According to r²SCAN with a full core hole, an O atom (neighbours Ga at 1.86 Å (which has 4 O), Zn at 2.04 Å (4 O), Zn at 2.12 Å (4 O), In at 2.34 Å (6 O)) in a-InGaZnO4 at a low density of 4.75 g/cm³ (defect-free, melt-quenched sample 8, broadened by 1 eV, energy scale aligned to the experimental peak of ZnO) (remark: not checked against measurements; a learned potential made the glass) has an absolute height of the 1st of 3 peaks in the oxygen K-edge absorption spectrum of 0.77 Mb, an O K-edge XANES peak height (absolute cross section, 2nd of 3 peaks) of 1.21 Mb and an O K-edge XAS peak height (absolute cross section, 3rd of 3 peaks) of 0.48 Mb.
According to HSE06 on r²SCAN geometries, an O atom (bonded to 1 Ga and 2 Zn; 3.51 Å from the defect) at interstitial H (charge -1; as a hydroxyl; nearest metals Zn at 2.6 Å, Zn at 2.6 Å, Zn at 2.6 Å, Ga at 2.7 Å and Zn at 2.7 Å) in amorphous In-Ga-Zn-O (In:Ga:Zn = 1:3:6) (remark: such values missed their lab check; a learned potential made the glass; metals trap two of the electrons, and in HSE06 such forms are almost never as stable as charge +1; includes a lasting rearrangement of the glass) has a ¹⁷O QCC (C_Q) of -5.10 MHz.